At the harmonic transition-state theory on rev-vdW-DF2 level, RuO$_{2}$(a) → RuO(a) + O(a) on the Ru(0001) facet (remark: this method missed its lab check on barriers) shows a base-10 logarithm of the forward reaction rate constant in s⁻¹ at 200 °C of 10.8, a base-10 logarithm of the forward reaction rate constant in s⁻¹ at 300 °C of 11.2, a base-10 logarithm of the forward reaction rate constant in s⁻¹ at 400 °C of 11.4, a common logarithm of the rate constant of the back reaction in s⁻¹ per site, at 300 °C and unit coverages of 6.9 and a log10 γ at 300 °C, γ = reaction probability per gas-surface collision of 0.0.